First-principles data

| compound | space group | system | method | total spin moment ms of the cell [Bohr magnetons] | largest on-site spin moment [Bohr magnetons] |
|---|---|---|---|---|---|
| Ba2SrCl6 | No. 189 | Cl-site S (12-fold site), with 8.33% sulfur | DFT-LDA | 1 | 0.401 |